Q: What does r²SCAN molecular dynamics give for one impact of a neutral 15 eV Ar atom on Si(100)-(2×1) with Br-saturated dimers (1 Br on each dimer Si) (incident along the normal, on a line that passes 0.93 Å from Br 2.1 Å above the top and 0.70 Å from Si at the top, slab at 0 K, depths below the host's highest atom, negative above it) (remark: one trajectory, not a mean)?
A: The projectile dNN (t = 51 fs) is 2.93 Å, the projectile dNN (t = 63.3 fs) is 2.80 Å, the projectile dNN (t = 76 fs) is 2.60 Å, the projectile dNN (t = 90.4 fs) is 2.29 Å, the projectile dNN (t = 123.4 fs) is 3.38 Å and the projectile dNN (t = 138.4 fs) is 4.10 Å.